First-principles data

Crystal	Space group	Theory	Remark	Largest atom-resolved magnetic moment [Bohr magnetons]	Volume magnetization μ_0M [T]	Fermi-level spin polarization magnitude [%]	min(E_non-FM) − E_FM [meV per magnetic atom]
V3Ni9Cu2Zn2	P21/m	r²SCAN	the magnetic order is undecided	0.33	0.00	0.00	-1